DFT results

| compound | space group | functional | result |
|---|---|---|---|
| Y2MgPtO6 | R3 | DFT-r2SCAN | electron eff. mass (ab plane) 3.3 m_0; conduction-band effective mass along c 2.0 m_0 |
| SrIr4Bi12 intermetallic | Im-3 | r²SCAN+rVV10 | real part of the relative permittivity at 633 nm 5.6; imaginary dielectric function ε2(633 nm) 33 |